{"formula": "wurtzite AlN", "sg": "P63mc", "case": "V on Al's site, charge +2, no free-carrier scattering, 1e20 defects/cm³, averaged over directions", "xc": "HSE06 (partly with r2SCAN force constants) + T-matrix and Boltzmann transport", "remark": "the same calculation in r2SCAN missed its lab check on dopants that give free carriers", "κL (300 K, defect mass perturbation only) [W m-1 K-1]": 244}